According to PBE+D3(BJ), monoclinic Mo2SeS3 (Cm, No. 8) has a volume of 17.9 Å³ per atom.
According to PET-OMat-S+D3(BJ) (machine-learned potential), monoclinic Ga2PAs (C2/m, No. 12) has a volume of 21.8 Å³ per atom.
According to r2SCAN meta-GGA, L12 Pt3Pd has a volume of 15.2 Å³ per atom.
According to SevenNet-l3i5 (machine-learned potential), SnSi5C6 (P31m) has a volume of 11.2 Å³ per atom.